Computed values

We ran PBEsol on the (110) surface of La2Rh2Ga in Cmce (5.1 Å film) and found that its theoretical E_gap is 0.00 eV.
We ran r2SCAN on a (1 1 0)-oriented surface of Pd₇Au₃ in C2/m (7.6 Å thick layer) and found that its theoretical E_gap is 0.00 eV.